- ScRhCuAu in Pmmm: DFT (r2SCAN) real permittivity ε′ at 633 nm 6.0, imaginary dielectric function ε_2(633 nm) 39
- Sr2Ag6Al3 in R-3c, rhombohedral: DFT (r2SCAN) real permittivity ε′ at 633 nm -10, imaginary dielectric function ε_2(633 nm) 18
- Y4InC2Bi in P-6m2, hexagonal: DFT (r2SCAN) real permittivity ε′ at 633 nm -0.12, imaginary dielectric function ε_2(633 nm) 13
- ThCu4Si3 in P4/mmm, tetragonal: DFT (r2SCAN) real permittivity ε′ at 633 nm 6.2, imaginary dielectric function ε_2(633 nm) 17
- Ni6IrZn5 in Immm: DFT (r2SCAN) real permittivity ε′ at 633 nm -13, imaginary dielectric function ε_2(633 nm) 21
- La2Pt4AgGe3 in P-4m2, tetragonal: DFT (r2SCAN) real permittivity ε′ at 633 nm 0.40, imaginary dielectric function ε_2(633 nm) 13
- PtIn in P63/mmc, hexagonal: DFT (r2SCAN) real permittivity ε′ at 633 nm -4.4, imaginary dielectric function ε_2(633 nm) 14
- Ag3ZnAl3 in R3m: DFT (r2SCAN) real permittivity ε′ at 633 nm -20, imaginary dielectric function ε_2(633 nm) 35